First-principles data

LDA run on KNaBi2Ti4O12 in Amm2, Ge substituting for Bi (site 2 of 2), 1 in 4 finished: theoretical gap between filled and empty levels = 0.224 eV
HISS run on MnCo4Al5(110) slab in P4/mmm, 6.0 Å thick film (remark: doubtful: it includes the strain energy of another functional's geometry) finished: surface energy = 1.55 J/m²
r2SCAN run on MgHgTeSe in Pm finished: energy of formation = -0.71 eV per atom
EAM (force field) run on W2Pt6CuAg3 in I4mm finished: bulk modulus = 171 GPa
r2SCAN run on LaLu5Nb2O14 in C2/m finished: energy of formation = -3.64 eV per atom
r2SCAN+D3(BJ)+SOC run on Fr2PdBr6 in Fm-3m (remark: doubtful: it includes the strain energy of another functional's geometry) finished: energy of formation = -1.33 eV per atom
HSE06 run on MgCdZnTe3 in Cm, (010) surface, 4.5 Å film finished: surface energy = 0.23 J/m²
r2SCAN run on Cs2CuAuCl6(100) slab in I4/mmm, 7.1 Å thick film finished: electron affinity = 5.08 eV
PBEsol run on CaRhBi in Pnma finished: theoretical band gap = 0.00 eV
PBEsol run on Pt5Ni6 in P1, neutral Ni vacancy (VNi) (site 5 of 6), supercell of 33 atoms finished: density of states within about 0.4 eV of the Fermi level = 1.486 states/eV per atom, spin polarisation near the Fermi level = -39.13 %, net spin moment of the cell = 16.65 μB, largest spin moment on one atom = 0.782 μB
LDA run on Ca3Ag2Zn2P4 in P-3m1, neutral Ag-on-P antisite (3-fold site), 33-atom cell finished: density of states within about 0.4 eV of the Fermi level = 0.236 states/eV per atom
r2SCAN run on Rb6Tl3AsP2 in C2 finished: hole mass (harmonic mean over directions) = 0.788 m_e, shear modulus (Hill average) = 7.10 GPa, Young's modulus (Hill average) = 18.61 GPa, energy of mixing from Rb2TlAs and Rb2TlP in the Amm2 structure = 0.181 meV/atom, Poisson's ratio (Hill average) = 0.311, longitudinal speed of sound in a polycrystal = 2.396 km/s
PBEsol run on Sc5AlN6 in P-3m1, Cd substitutional on Sc (CdSc) (site 3 of 3), 1/20 substitution finished: substitution energy = 6.58 eV
PET-OMat-S (machine-learned potential) run on Hf2RhAu3 in P4mm finished: lowest optical phonon at the zone centre (negative if imaginary) = 67.45 cm⁻¹
r2SCAN run on BaGa4 in I4/mmm, (100) surface, 13.6 Å film finished: surface energy = 0.75 J/m²
HSE06 run on Ba2Ir2Al7In in P2/m (remark: doubtful) finished: density of states within about 0.4 eV of the Fermi level = 0.258 states/eV per atom
PBEsol run on TiPdZn2 in F-43m, neutral Pd-on-Zn antisite (PdZn) (next to 4 Pd and 4 Zn), supercell of 32 atoms finished: density of states within about 0.4 eV of the Fermi level = 0.555 states/eV per atom
rVV10 run on CaMgAg2Au3 in C2 (remark: doubtful: it includes the strain energy of another functional's geometry) finished: energy of formation = -0.47 eV per atom
r2SCAN+D3(BJ)-ATM+SOC run on Sr2TeH2 in I4/mmm (remark: doubtful) finished: hole mass (harmonic mean over directions) = 0.649 m_e
PBEsol run on Ag2CdSnTeS2Se in Cm finished: reflectance at 589 nm = 26.25 %, refractive index at 589 nm = 2.828, extinction coefficient at 589 nm = 0.829, refractive index at 193 nm = 1.830, extinction coefficient at 193 nm = 2.048
SevenNet-0+D3(BJ) (machine-learned potential) run on ordered W0.4Mo0.6S2 in Cm finished: energy of formation = -1.03 eV per atom
DSH run on Ca2Ta2O7 in Fd-3m, Gd substitutional on Ca (GdCa), 1/8 substitution (remark: doubtful: the k-mesh, or the interpolation on it, may be too coarse) finished: theoretical widest gap near the Fermi level = 3.928 eV, theoretical gap between filled and empty levels = 0.669 eV
HSE06 run on La3NTe3 in C2/m, O substitutional on N (ON), 1/4 substitution finished: theoretical widest gap near the Fermi level = 1.788 eV, theoretical gap between filled and empty levels = 0.000 eV
PBEsol run on AgZnPS4 in I-4 finished: hole mass (harmonic mean over directions) = 0.725 m_e, shear modulus (Hill average) = 17.68 GPa, Young's modulus (Hill average) = 46.35 GPa, elastic constant C11 = 57.94 GPa, elastic constant C12 = 23.32 GPa, elastic constant C13 = 37.22 GPa
rVV10 run on TiV2Se6 in C2/m, ultrathin sheet, 2 monolayers finished: mean distance to the nearest neighbour = 2.517 Å, height between the outermost atoms = 9.536 Å, mean spacing of the layers = 6.347 Å
r2SCAN run on HfNi2B2 in I4/mmm, Zr substitutional on Hf (ZrHf), 1/5 substitution finished: substitution energy = 0.05 eV
HSE06 run on Sc5AgSe8 in F-43m finished: theoretical band gap = 2.16 eV
PBEsol run on PdAuIn2(110) slab in Fm-3m, 7.0 Å thick film finished: surface energy = 0.68 J/m²
HSE06 run on SrSnS2(100) slab in P21/m, 8.4 Å thick film finished: theoretical smallest direct gap = 2.065 eV
HSE06 run on ordered K0.2Na0.8I(100) slab in Immm, 4.6 Å thick film finished: mean distance to the nearest neighbour = 3.035 Å, distance between the film's outermost nuclei = 2.761 Å, shortest distance between two atoms = 2.985 Å
r2SCAN run on Hf4TiN4 in I4/m, (001) surface, 9.0 Å film finished: density of states within about 0.2 eV of the Fermi level = 0.414 states/eV per atom
r2SCAN run on Ba5Ga2Sb in Fmmm finished: lattice constant a = 12.36 Å, lattice constant b = 12.38 Å, lattice constant c = 16.84 Å